Calculated properties

* bare In₀.₅Ga₀.₅As (110) substrate, surface Ga atom (bonded to 2 As, and to O of the adsorbate; 1.1 Å below the adsorbate-free surface's top heavy atom) beside reacted O3 (split into O2 (on As and Ga) and O (on As and Ga)), surface coverage 0.69 nm⁻²: PBEsol ΔSCF on r2SCAN+rVV10 geometries (remark: its lab check passed, but had no case like this; the alloy is an ordered stand-in; other products may be lower) gallium 2p3/2 core-electron binding energy shift (ΔCEBE) from the same level in the substrate 0.41 eV